RhCl3* + B* → RhCl2* + BCl* on Rh(111) predosed to 23.8 B per nm², surface cell area 1.01 nm² / rev-vdW-DF2 (remark: this method missed its lab check on clean surfaces' barriers; the surface itself rearranges; the layer rearranges into a lower form than its reference; an adsorbed state may be short-lived; it may split as it lands; the layer has a lower arrangement that the search missed; the barrier may be too high, as the path starts above the reactants' lowest state) / activation barrier from the separately adsorbed reactants: 1.34 eV
RhSi [Pnma], added Cl atom, having taken the site of one Si, which it pushed off / r2SCAN + defect scattering theory (remark: not checked against measurements; only the initial slope, as a whole at.% may add far less; less reliable, as a host atom has left its site; may depend on the cell's size) / residual resistivity in the dilute limit (averaged over directions): 235 μΩ cm per at.% / residual resistivity in the dilute limit (along a): 483 μΩ cm per at.% / residual resistivity in the dilute limit (along b): 77.9 μΩ cm per at.% / residual resistivity in the dilute limit (along c): 143 μΩ cm per at.%
R3m phase of InGaZnO4 with tungsten impurities occupying 4% of the zinc lattice sites (4.9×10²⁰ per cm³), Ga and Zn each in their own layers, supercell of neutral dopants, lattice constants from undoped r2SCAN, 3m dopant site, SOC not included / r2SCAN (remark: not checked against measurements) / band velocity relative to the undoped band's (corrected for the array's band folding, at the Fermi surface): 1.01 / spectral weight kept by the unfolded band (at the Fermi surface): 97 % / share of the band on W (at the Fermi surface): 0.3 % / share of the band on the replaced atom before doping (at the Fermi surface): 0.3 %
hydroxylated h-La2O3(0001) (10.0 OH nm⁻²), band of the O-H stretch of weakly hydrogen-bonded OH bonded to three La (the higher in wavenumber of 2 such; one mode per cell) at the reacting site before the step O-HfCl3* + H2O → O-HfCl2(OH)* + HCl (earlier: HfCl4 binds at O-H and loses Cl as HCl), cell area 1.2 nm² / r2SCAN+rVV10 (remark: such values missed their lab check in r2SCAN+rVV10; one of several forms of this termination) / harmonic wavenumber: 3734 cm-1 / harmonic wavenumber with D in place of H: 2718 cm-1
amorphous In-Ga-Zn oxide (In:Ga:Zn = 1:2:1), Ga atom (bonded to 4 O at 1.81 to 1.94 Å), defect-free, quenched sample 6 / r2SCAN (remark: such values missed their lab check; a learned potential made the glass) / quadrupole coupling C_Q of ⁷¹Ga: 18.3 MHz / field-gradient asymmetry η: 0.44
the reaction Al(CH3)3* → Al(CH3)2* + CH3* on Al-terminated RuAl(100) precovered with 2.5 (EtCp) per nm², 1.61 nm² cell / harmonic transition-state theory on rev-vdW-DF2 (remark: this method missed its lab check on clean surfaces' barriers; the barrier may be far too high, as the path may not begin at the reactant's lowest pose; the saddle has no imaginary mode on a rigid slab; the layer rearranges into a higher form than its reference, and a lower one may exist; the search may have missed a lower arrangement of the layer; any barrier to entering the layer is left out) / log10 of the reaction probability per collision from the gas (300 °C, if the layer doesn't block it): -9.1
amorphous indium gallium zinc oxide with an atomic ratio of In:Ga:Zn = 3:2:1, In atom (bonded to 6 O; 3.49 Å from the defect) at an O vacancy (charge 0; the missing O was bonded to 1 In, 1 Ga and 2 Zn; nearest metals Ga at 1.7 Å, Zn at 2.0 Å, In at 2.4 Å, Zn at 2.5 Å and Ga at 3.2 Å) / r2SCAN (remark: not checked against measurements; a learned potential made the glass; with the core hole its sign may differ) / initial-state In 1s binding-energy shift (relative to its element's mean in the defect-free film): -0.04 eV / initial-state In 1s binding-energy shift (relative to the same atom without the defect): -0.03 eV
Ho-doped tetragonal (P42/nmc) HfO2 with Ho on 12.5% of cation sites and compensating vacancies on 3.12% of O sites, zero stress, one Hf28Ho4O62 special quasirandom structure (SQS) / r2SCAN+rVV10 (remark: the tetragonal cell is distorted, and is tetragonal only on average; the cell is held, and may deform if free) / mean Born effective charge of Ho: 3.97 e / mean Born effective charge of Hf: 5.20 e / mean Born effective charge of O: -2.60 e